Computed values

BaSr$_2$As$_2$ (P$\bar{3}$m1, trigonal) was studied in r²SCAN+rVV10, where its stiffness matrix element C$_{11}$ equals 61.9 GPa, its stiffness matrix element C$_{12}$ equals 29.4 GPa, its stiffness matrix element C$_{13}$ equals 26.6 GPa, its stiffness matrix element C$_{33}$ equals 30.5 GPa, its stiffness matrix element C$_{44}$ equals 27.5 GPa and its stiffness matrix element C$_{14}$ equals -4.8 GPa.